DFT results

At the optB88-vdW//r2SCAN+rVV10 level, tetrakis(dimethylamido)hafnium adsorbed on a full inhibitor layer of CF3COOH (bound by CF3COOH + OH* → C2O2F3* + H2O; 4.2 per nm²), less one molecule per cell, on a-HfO2 with an OH site density of 6.7 sites/nm² (1.19 nm² cell) (remark: not checked against measurements; one patch of a glass that a learned potential made) shows a molecular adsorption energy (negative if bound) of -1.19 eV. According to ωB97M-V//r2SCAN+rVV10, tricarbonyl(2,3-dimethylbutadiene)ruthenium adsorbed on a full inhibitor layer of bis(dimethylamino)dimethylsilane (bound by SiMe2(NMe2)2 + H* → SiC4H12N* + C2H7N; 2.1 per nm²) on a-SiO2 with an OH site density of 4.1 sites/nm² (1.45 nm² cell) (remark: not checked against measurements; one patch of a glass that a learned potential made; the slab has a lower form) has a molecular adsorption energy (negative if bound) of -0.81 eV. According to r2SCAN+rVV10, MoO2Cl2 adsorbed on a full inhibitor layer of (dimethylamino)trimethylsilane (bound by SiMe3(NMe2) + H* → SiC3H9* + C2H7N; 3.4 per nm²) on a-TiO2 with an OH site density of 4.1 sites/nm² (1.46 nm² cell) (remark: not checked against measurements; one patch of a glass that a learned potential made) has a molecular adsorption energy (negative if bound) of -0.46 eV. At the r2SCAN+rVV10 level, bis(cyclopentadienyl)dimethylhafnium adsorbed on a full inhibitor layer of 3-hexyne (bound by hexyne → C6H9* + ½ H2; 3.4 per nm²) on clean W(110) (1.48 nm² cell) (remark: not checked against measurements) shows a molecular adsorption energy (negative if bound) of -0.63 eV. According to r2SCAN+rVV10, (2,4-dimethylpentadienyl)(ethylcyclopentadienyl)ruthenium adsorbed on a full inhibitor layer of acetylacetone (enol) (bound by Hacac + NH2* → C5H7O2* + NH3; 3.4 per nm²) on a-Si3N4 with 4.3 NH2/nm² and 4.3 NH/nm² (1.16 nm² cell) (remark: not checked against measurements; one patch of a glass that a learned potential made; the slab has a lower form) has a molecular adsorption energy (negative if bound) of -0.75 eV. According to ωB97M-V//r2SCAN+rVV10, tricarbonyl(cycloheptatriene)molybdenum adsorbed on a full inhibitor layer of acetylacetone (enol) (bound by Hacac + OH* → C5H7O2* + H2O; 3.6 per nm²) on a-Al2O3 with an OH site density of 7.2 sites/nm² (1.11 nm² cell) (remark: not checked against measurements; one patch of a glass that a learned potential made; the slab has a lower form) has a molecular adsorption energy (negative if bound) of -0.78 eV. At the rev-vdW-DF2//r2SCAN+rVV10 level, pentanenitrile adsorbed on clean Ru(0001) (1.01 nm² cell) (remark: this method missed its lab check on desorption) shows a molecular adsorption energy (negative if bound) of -2.15 eV. At the optB88-vdW//r2SCAN+rVV10 level, butanethiol adsorbed on bare Mo(110) (1.12 nm² cell) (remark: not checked against measurements) shows a molecular adsorption energy (negative if bound) of -1.84 eV. According to rev-vdW-DF2//r2SCAN+rVV10, MoO2Cl2 adsorbed on a full inhibitor layer of pyridine (bound by pyridine → C5H4N* + ½ H2; 4.7 per nm²), less one molecule per cell, on bare Cu(111) (1.48 nm² cell) (remark: not checked against measurements; the inhibitors move aside, over an unknown barrier) has a molecular adsorption energy (negative if bound) of -1.09 eV. At the r2SCAN+rVV10 level, MoCl5 adsorbed on a full inhibitor layer of 3-hexyne (bound by hexyne → C6H9* + ½ H2; 2.8 per nm²), less one molecule per cell, on pristine TiN(100) (1.78 nm² cell) (remark: not checked against measurements; its electronic state is in doubt) shows a molecular adsorption energy (negative if bound) of -5.36 eV. At the optB88-vdW//r2SCAN+rVV10 level, MoOF4 adsorbed on hydroxylated (-111) surface of monoclinic ZrO2, with 4.5 bridging OH groups per nm² (1.33 nm² cell) (remark: not checked against measurements; includes a rearrangement of the surface) shows a molecular adsorption energy (negative if bound) of -2.73 eV.